Simulation summary

We ran PBE+D3(BJ) on sodium lithium niobium oxide (NaLiNb2O6) [R3, no. 146] (remark: doubtful: it includes the strain energy of another functional's geometry) and found that its formation energy referenced to the R3c phases of LiNbO3 and NaNbO3 is 18.33 meV/atom.
When sodium lithium niobium oxide (NaLi3Nb4O12) [R3, no. 146] is calculated with DFT-PBE (remark: doubtful: it includes the strain energy of another functional's geometry), the formation energy referenced to the R3c phases of LiNbO3 and NaNbO3 is 14.04 meV/atom.